First-principles data

crystal  symmetry  system  theory  remark  E_vac − E_F [eV]
Mn4AuC2As  P-6m2  (11-20) surface, 5.9 Å film  HSE12s  -  4.27
Ag5ZrSc4(110)  P4/mmm  film thickness 7.1 Å  DFT-HSE06  -  3.59
Ir2ZnAl  -  (110) film, about 13 Å thick, with Cu for the outermost Ir  HISS  -  4.75
IrRu3(11-20)  P-6m2  film thickness 6.7 Å  DFT-PBEsol  -  4.64
PbPtHf  -  (110) film, with a thickness of about 11 Å  DFT-PBEsol  -  4.30
Ir4In2CaGe4  -  (001) film, thickness ≈ 13 Å, indices referred to the ordered cell, Pb substituted for the outermost Ge  DFT-r2SCAN  -  4.30
MoSi2  -  (101) film, t ≈ 12 Å, outermost Si atoms replaced with As  DFT-r2SCAN  -  4.76
InAgAu2Sb(11-20)  P3m1  film thickness 4.3 Å  r2SCAN+SOC  doubtful  4.43